First-principles data

Compound, Space group, Case, Functional, Remark, Defect formation energy [eV]
HfReSi, P31m, "neutral Si vacancy (9-fold site), 27-atom cell, from the pure elements", DFT (r2SCAN), -, 4.38
ilmenite-type NaNbO3, R-3, "neutral Na vacancy, 40-atom cell, from the pure elements", PET-OMat-S+D3(BJ) (machine-learned potential), -, 4.12
TlAlSSe, R3m, "neutral V_Se, 28-atom simulation cell, with respect to the elemental phases", vdW-DF-C09, doubtful: it includes the strain energy of another functional's geometry, 2.34
zirconium ruthenium oxide ZrRuO4, Cmmm, "neutral V_Zr, 24-atom simulation cell, with respect to the elemental phases", DFT (PBE), -, 9.80
Zr2Fe, I4/mcm, "neutral Fe vacancy, 24-atom cell, Fe-rich", DFT (r2SCAN), -, 1.17
CaF2-type nickel disilicide, -, "neutral V_Ni, supercell of 24 atoms, under silicon-rich conditions", MACE-MPA-0 (machine-learned potential), -, 1.26
Re-Al compound Re2Al, I4/mmm, "neutral Al_Re, supercell of 27 atoms, under aluminum-rich conditions", SevenNet-l3i5 (machine-learned potential), -, -0.39
zinc chromite (ZnCr2O4), Fd-3m, "neutral V_Zn, 28-atom simulation cell, with respect to the elemental phases", PW91, not the ground state; doubtful: it includes the strain energy of another functional's geometry, 2.17
Hf2TiCN2, P3m1, "neutral Ti vacancy, 24-atom cell, from the pure elements", DFT (r2SCAN), -, 4.44
ordered W0.5Mo0.5B2, P-3m1, "neutral V_Mo, 48-atom simulation cell, with respect to the elemental phases", PET-OMAD-S (machine-learned potential), -, 3.04
MgCd2PAs, P3m1, "neutral V_Cd (next to 3 As, 3 Cd and 1 P), 30-atom simulation cell, with respect to the elemental phases", PET-OMat-S (machine-learned potential), -, 0.86
In2GaAlN4, Pm, "neutral N vacancy (next to 1 Ga and 3 In), 32-atom cell, from the pure elements", DFT (r2SCAN), doubtful: it includes the strain energy of another functional's geometry, 2.25
Na2MoO4, Fd-3m, "neutral O vacancy, 28-atom cell, from the pure elements", DFT (r2SCAN), -, 5.30
NbSiC2, P63mc, "neutral Si_Nb, 32-atom simulation cell, with respect to the elemental phases", DFT (r2SCAN), -, -0.12
molybdenum vanadium sulfide MoVS4, P-6m2, "neutral Vac_V, 24-atom simulation cell, with respect to the elemental phases", PBE+D3(BJ), -, 5.34
HfTe2, -, "neutral Te vacancy in a sheet, 36-atom cell, Te-rich", DFT (PBEsol), -, 2.35